- GB diffusion of N in fcc Cu, Σ9 (221)[1-10] symmetric tilt boundary: DFT (PBEsol) (remark: the same calculation in r2SCAN missed its lab check) solute segregation energy from the preferred site in bulk copper (negative for binding) -0.61 eV